DFT results

| crystal | space group | system | functional | remark | result |
|---|---|---|---|---|---|
| TiB2 | P6/mmm | Zr migration by the vacancy mechanism, on Ti's site, paired with a vacancy of Ti | PBEsol on r2SCAN geometries | the same calculation in r2SCAN missed its lab check; may not be converged with the cell's size | activation energy of diffusion at a fixed vacancy concentration 6.45 eV |
| bilayer of H-WSeTe (Se-W-Te from the bottom) on H-WSeTe (Te-W-Se from the bottom) in AbA BaB stacking | - | stacking sequence read from the bottom up, capital letters denote anions | LDA | not checked against measurements | interlayer spacing between the facing atomic planes 3.036 Å; interlayer shear mode of rigid layers 15.3 cm-1; interlayer breathing mode of rigid layers 26.9 cm-1 |